Simulation summary

According to rev-vdW-DF2, the dissociation of Mo(NH)Br₄* into MoBr₄* and NH* on Mo/N-terminated β-Mo₂N(001) (remark: further bonds break past the saddle) has a d_TS(Mo-N), breaking bond of 2.85 Å, a ν‡ (magnitude of the imaginary frequency, fixed slab) of 280 cm^-1, a total net Bader charge of the adsorbed species in the TS geometry of -1.77 e and a zero-point energy correction to the forward activation energy of -0.05 eV. According to rev-vdW-DF2, the reaction Mo(N(CH3)2)4* + H* → Mo(N(CH3)2)3* + HN(CH3)2* on Mo(110) has a d_TS(Mo-N), breaking bond of 2.28 Å, a d(N–H) at the transition state for the incipient bond of 1.35 Å, a ν‡ (magnitude of the imaginary frequency, fixed slab) of 1251 cm^-1, a total net Bader charge of the adsorbed species in the TS geometry of -0.81 e and a zero-point energy correction to the forward activation energy of -0.03 eV.